Calculated properties

* amorphous Ta2O5 surface with an OH density of 4.7 nm⁻², reaction Ru(tmm)(CO)3 → Ru(tmm)(CO)2* + CO (Ru(tmm)(CO)3 = tricarbonyl(trimethylenemethane)ruthenium) at a full inhibitor layer of aniline (bound by aniline + OH* → C6H6N* + H2O; 3.9 per nm²), less one molecule per cell,, 1.27 nm² supercell: ωB97M-V//r2SCAN+rVV10 (remark: not checked against measurements; one patch of a glass that a learned potential made; the slab has a lower form) transition-state energy relative to the separated reactants 1.22 eV, E_TS − E_IS, with the adsorbed state as initial state (IS) 1.95 eV, ΔE_TS, inhibited minus uninhibited surface, each at its best site 0.59 eV, reaction energy to the adsorbed products, relative to the separated reactants 0.71 eV, overall energy change of reaction from isolated reactants to isolated products 0.82 eV
* 4H-SiC in P6_3mc, no. 186, W-on-Si substitution, at the k site of Si, total magnetic moment 0 μ_B for q = +2 and 1 μ_B for q = +1: r2SCAN + one-dimensional multiphonon theory with HSE06 coupling (remark: from an extrapolated curve; other routes probably dominate; such values missed their lab check badly, and real capture can be far faster) σ_n (direct multiphonon, 300 K, q = +2) 8.5e-23 cm²
* a-InGaZnO4 at a low density of 5.24 g/cm³, Ga atom (neighbours O at 1.84, 1.86, 1.87 and 1.89 Å; nearest metal Ga at 3.07 Å; 6.39 Å from the defect) at an O vacancy holding one H (charge 0; as H on metal; the missing O was bonded to 1 In and 2 Zn; nearest metals Zn at 1.9 Å, In at 2.4 Å, Zn at 2.9 Å, Ga at 3.1 Å and Ga at 3.4 Å): r2SCAN (remark: not checked against measurements; a learned potential made the glass; the structure isn't a minimum in HSE06; this method's Ga and In couplings were 30 to 70% too small in two measured radicals; the isotropic part lacks core polarization; this form is never the stable one in HSE06) isotropic hyperfine parameter for ⁶⁹Ga 36.7 MHz, ⁶⁹Ga principal hyperfine coupling (smallest in magnitude) 35.2 MHz, ⁶⁹Ga HFC tensor principal value of intermediate magnitude 35.7 MHz, ⁶⁹Ga hyperfine coupling A_zz (largest-magnitude principal value) 39.4 MHz
* acid dissociation [SeO(OH)2] ⇌ [SeO2(OH)]⁻ + H⁺ in water: r2SCAN-D4/SMD//B3LYP-D4 with 12 explicit outer waters (remark: the same calculation in ωB97M-V/SMD missed its lab check; the method's mean absolute error on like measurements is 2.6 log units) pKa (25 °C) 1.6
* gaseous CoBr3, name: cobalt tribromide: ωB97X-D3(BJ) energy of zero-point vibrations 0.074 eV
* single Mn atom on freestanding pristine monolayer InSe, as adsorbed, periodic sheet model with 64 atoms: HSE06+rVV10 on r2SCAN+rVV10 geometries (remark: the spin state depends on the k-mesh) highest occupied eigenvalue aligned to the electrostatic vacuum potential on the atom's side -4.17 eV, LUMO energy relative to the vacuum level on the atom's side -3.81 eV
* amorphous Si3N4 film surface with NH2 and NH site densities of 4.3 and 4.3 nm⁻², respectively, reaction RuO4 → RuO4* (in which the surface's Si-N bond parts) at a full inhibitor layer of 1,2,4-triazole (bound by triazole + NH2* → C2H2N3* + NH3; 3.4 per nm²), less one molecule per cell,, lateral cell area 1.16 nm², under 10 Pa of gas: transition-state theory on HSE06-D3(BJ)//r2SCAN+rVV10 (remark: not checked against measurements; from a constrained structure, not a true saddle; its edge-sharing tetrahedra may be unusually reactive; one patch of a glass that a learned potential made; the slab has a lower form; with estimated vibrations) decadic logarithm of the rate coefficient in s⁻¹ for reaction out of the adsorbed state at 250 °C -15.8
* monoclinic HfO2, space group P21/c, doped with neodymium (6.25% of cation sites) and containing 1.56% compensating oxygen vacancies, epitaxially strained to the (111) plane of the polar phase at +2% biaxial strain, in its own lowest-energy orientation, single Hf30Nd2O63 SQS: r2SCAN+rVV10 (remark: not checked against measurements) direction-averaged clamped-strain static permittivity 18.8, out-of-plane static dielectric constant (constant strain, long axis ~55° and twofold axis ~55° from the film normal, normal inside the obtuse angle) 19.4, tr(ε_∞)/3 4.69, smallest principal value of ε_r^S (static) 16.2, intermediate principal static dielectric constant at constant strain 19.5, maximum principal value of the clamped static dielectric tensor (constant strain) 20.8
* [CeCl2(H2O)6]²⁺(aq), SAPR-8, S = 0: ωB97M-V/SMD//B3LYP-D4 with no outer waters IAO-derived charge on the cerium atom 1.23 e, IAO atomic charge averaged over the Cl ligands -0.34 e, IAO charge per coordinated H2O (avg.) 0.24 e, IAO partial charge of the most positively charged hydrogen atom 0.442 e
* clean rhodium (111) surface, butanethiol adsorbed, 0.99 nm² supercell: optB88-vdW//r2SCAN+rVV10 (remark: not checked against measurements; its electronic state is in doubt; r2SCAN+rVV10's magnetism here may be an artefact) adsorption energy for molecular (undissociated) adsorption, negative if favorable -1.62 eV
* electron-induced loss of a singly charged chlorine cation from gas-phase BCl2(NH3) leaving neutral BCl(NH3) and 2 free electrons: B2GP-PLYP-D3(BJ)//ωB97X-D3(BJ) (remark: not checked against measurements) 0 K thermochemical limit for the reaction 17.24 eV
* the reaction acac* + CH3CH2OH* → Hacac* + CH3CH2O* on Ni(111), Hacac: acetylacetone (enol), acac: acetylacetonate: harmonic transition-state theory on r2SCAN+rVV10//rev-vdW-DF2 (remark: the same calculation in rev-vdW-DF2 missed its lab check on barriers) log10 of the reverse rate constant in s⁻¹ at 300 °C, per site at unit coverages 11.9
* amorphous InGaZnO_x (In/Ga/Zn molar ratio 4/2/3), O atom (bonded to 2 In, 1 Ga and 1 Zn at 1.96 to 2.14 Å), no defects, quench #6: LAK on r2SCAN geometries (remark: such values missed their lab check; a learned potential made the glass) ¹⁷O quadrupolar coupling constant C_Q 1.70 MHz
* Ni2 Si1 in Pnma, no. 62, H at an interstitial site, alternative low-energy configuration, H coordinated to 3 Ni and 2 Si, 1.58 Å from the closest Ni site of the defect-free lattice: r2SCAN d_min(H-Ni) 1.69 Å, d_min(H-Si) 1.83 Å
* reaction AlClI2(a) → AlClI(a) + I(a) on Al-terminated γ-TiAl(110): rev-vdW-DF2 (remark: this method puts whole depositions too far uphill) ΔE_r (each adsorbed species calculated separately) 0.01 eV
* intermediate in the aqueous oxidation of the Ge-Ge bond of Ge(GeH3)2F-GeH3 (a cluster model of germanium) by HO2⁻, 3 further explicit waters, etchant at 1 mol/L, multistep oxidation; at this point: adduct: B3LYP-D4/C-PCM Ge-Ge bond distance (bond to the leaving group) 2.439 Å, Ge–O bond distance (new bond) 1.999 Å, angle of the new bond relative to the bond to the leaving group 91 deg
* the gas-phase dissociative ionization e⁻ + Nb(O)Me2 → Nb(O)Me⁺ + CH3 + 2 e⁻: r2SCAN-D4//ωB97X-D3(BJ) (remark: not checked against measurements) 0 K thermochemical limit for the reaction 10.22 eV
* a-La2O3-coated a-SiO2, O atom (bonded to 5 La at 2.35 to 2.96 Å; 4.4 Å into the amorphous La2O3 from the interface) in a stack: HSE06 (remark: one small model of the interface) ground-state IAO charge of O -0.74 e
* hydroxylated wurtzite ZnO(0001) (5.6 bridging OH/nm²), Zr atom (in C6H18N3Zr; bonded to 3 N, and to 2 O of the surface) of the adsorbed product of the step O-H* + Zr(NMe2)4 → O-Zr(NMe2)3* + HNMe2, θ = 0.92 nm⁻²: HSE06 ΔSCF on r2SCAN+rVV10 geometries (remark: its lab check passed, but had no case like this; the slab has an unscreened polarization field; the slab's own field lowers the top's lines by roughly 0.2 eV against the substrate's; its calibration, in a metal, may not carry over; the product may have lower forms; less sure for a transition metal in a compound) Zr 3d5/2 core-electron binding energy (CEBE) from the adsorbate-free substrate's vacuum level on a scale anchored to one measured line 183.69 eV
* bare Pt(111), MoCl5 adsorbed on a full inhibitor layer of aniline (bound by aniline → aniline*; 1.8 per nm²), 1.67 nm² cell: optB88-vdW//r2SCAN+rVV10 (remark: not checked against measurements) adsorption energy for molecular (undissociated) adsorption, negative if favorable -2.27 eV
* bare RuAl(110) surface, Si atom (bonded to 3 H and N) of intact adsorbed SiH3(NEt2), θ = 1.00 nm⁻²: r2SCAN ΔSCF on r2SCAN+rVV10 geometries (remark: its lab check passed, but had no case like this; at best metastable, as a reacted form is lower; the hole is probably overscreened in this small cell; a charge-transfer final state, so the main line may lie higher) Si 2p3/2 XPS peak position on a Fermi-referenced binding-energy scale calibrated with one measured line 101.32 eV
* slab model of the orthorhombic Pca21 HfO2 (011) surface (free-standing, 8 cation layers), polarization along c, NH substituted for O on both surfaces, 3 per surface per 37 Å² cell: one-shot HSE06 on r2SCAN+rVV10 orbitals and geometries (remark: not checked against measurements; includes the effect of the field from its faces' net charge) surface excess energy per unit area, averaged over the top and bottom surfaces and referenced to the crystal and free NH3 and H2O at 0 K 2.905 J m⁻², relative energy (references: monoclinic P21/c bulk, free NH3 and free H2O, 0 K) 913.7 meV per cation
* α-Al2O3 in R-3c, Nb on Al's site, in its lowest form at each charge: r2SCAN (remark: not checked against measurements) defect relaxation volume in charge state +2 at E_F = E_VBM 9.9 Å3, charge-state +2 relaxation volume, Fermi level pinned to the conduction band edge 25.8 Å3, ∂E^f/∂ε_biax, (001) plane, tensile ε > 0, q = +2, E_F = VBM -88 meV/%, strain sensitivity of the charged-state formation energy at the VBM, q = +2, uniaxial tensile stress along [100], signed per unit tensile strain -31 meV/%
* AlH(CH3)Cl on the mixed aluminum/iridium-terminated IrAl (110) surface: rev-vdW-DF2 (remark: a bond is so stretched that an adsorbate may be little more than its pieces) change in zero-point vibrational energy (ZPVE) upon adsorption 0.04 eV, net adsorbate charge (Bader partitioning of the electron density) 0.38 e, adsorption-induced work function shift Δφ for a surface area of 1.02 nm² per adsorbate -0.03 eV, wavenumber of the stiffest harmonic adsorbate mode 3009 cm⁻¹
* decomposition step of surface-bound cyclic CH(SiH2)CHCHCHCH to cyclic CH(SiH)CHCHCHCH plus adsorbed H on Co/Si-terminated CoSi2(110): RPBE//rev-vdW-DF2 (remark: not checked against measurements) ΔE_r (each adsorbed species calculated separately) 0.35 eV
* dissociation of gaseous InH(NH2)2 into InH(NH2) and NH2: r2SCAN-D4//ωB97X-D3(BJ) (remark: not checked against measurements) D_0 2.93 eV
* gas-phase dissociative electron attachment e⁻ + RhCp(chd) → RhCp⁻ + chd, chd: 1,3-cyclohexadiene: PBE0-D3(BJ)//ωB97X-D3(BJ) (remark: not checked against measurements) 0 K thermochemical limit for the reaction 2.71 eV
* single Au atom on free-standing graphene with a six-atom vacancy (one ring removed) whose 6 edge atoms are each terminated by one H: r2SCAN+rVV10 (remark: this method missed its lab check) E_ads at the most favorable site, referenced to the isolated atom, positive for binding 0.90 eV, saddle-point energy for passing through, measured from the free-atom limit 0.64 eV, E_f at the lowest-energy site (μ_Au = bulk Au) 2.92 eV, energy change on moving one Au atom from the bulk to the transition state for crossing the sheet 4.45 eV, most favorable site energy, adatom on the perfect sheet as reference -0.39 eV, energy at the through-sheet saddle point with respect to an adatom on the defect-free sheet 1.14 eV
* gaseous SiMe2(NCO), name: (isocyanato)dimethylsilicon: binary-encounter-Bethe (BEB) theory on Hartree-Fock orbitals with an ωB97M-V threshold (remark: not checked against measurements) total electron-impact ionization cross section at 8 eV 0.0711 Å², total electron-impact ionization cross section at 10 eV 0.393 Å², total electron-impact ionization cross section at 12 eV 0.709 Å², total electron-impact ionization cross section at 15 eV 1.56 Å², total electron-impact ionization cross section at 20 eV 4.13 Å², total electron-impact ionization cross section at 30 eV 8.26 Å²
* gas-phase dissociative ionization e⁻ + Ga(MeCp) → Ga⁺ + MeCp + 2 e⁻: ωB97M-V//ωB97X-D3(BJ) (remark: not checked against measurements) 0 K thermochemical limit for the reaction 9.41 eV
* Al3 Ni2 in P-3m1, no. 164, 0.2 atomic percent excess aluminum: RPBE + transition-state theory with r2SCAN vibrations (remark: the same calculation in r2SCAN missed its lab check on diffusion in compounds; leaves out a mechanism that could be faster; a lower path may exist) E_a of the formula-unit net-transport diffusivity (not tracer) at 300 °C, ⊥ c 2.68 eV, log10 D of whole formula units (D in cm²/s, net transport, not tracer) at 100 °C, perpendicular to the c axis -38.9, log10 D of whole formula units (D in cm²/s, net transport, not tracer) at 300 °C, perpendicular to the c axis -26.5, log10 D of whole formula units (D in cm²/s, net transport, not tracer) at 400 °C, perpendicular to the c axis -22.9
* gaseous ZnCl(dmp), name: chloro(3-dimethylaminopropyl)zinc: ωB97M-V//ωB97X-D3(BJ) energy change of the cation on relaxation from the neutral geometry -0.77 eV